Task: estimate the PBEsol result for Ni2B (space group I4/mcm).
Answer: cell length a 4.919 angstrom and cell length c 4.210 angstrom
Experiment gives it a = 4.98, c = 4.24 Å (CuAl2 type (C16)).

Q: What does r2SCAN give for In5P2Sb3 (space group Imm2)?
A: The cell length a is 4.455 angstrom, the length of lattice vector b is 22.23 angstrom, the cell length c is 6.280 angstrom, the calculated density is 5.348 g/cm3, the avg. NN distance r_NN is 2.649 angstrom and the smallest interatomic separation is 2.560 angstrom.

Task: estimate the PBEsol result for PdAu (space group R-3m) (under +1% of biaxial strain in the (0001) plane ({111} on the underlying cubic axes)).
Answer: cell length a 2.846 angstrom and cell length c 13.58 angstrom

Q: What does PBEsol give for In2ScGaO6 (space group R3)?
A: The cell length a is 5.324 angstrom and the cell length c is 14.15 angstrom.

Q: What does PBEsol give for ZrTiSi2 (space group P21/m)?
A: The cell length a is 5.140 angstrom, the length of lattice vector b is 3.696 angstrom and the cell length c is 6.737 angstrom.

Q: What does PBEsol give for Cd2SSe (space group P-4m2) (ε_biaxial = +3%, strain plane (001))?
A: The cell length a is 4.341 angstrom and the cell length c is 5.688 angstrom.

Q: What does PBE give for a freestanding sheet of Ga2TeSe?
A: The cell length a is 3.981 angstrom and the thickness d from the bottommost to the topmost atom is 4.902 angstrom.

Task: estimate the r2SCAN+D3(BJ) result for Ga4Te3Se (space group P3m1).
Answer: cell length a 3.997 angstrom and cell length c 16.80 angstrom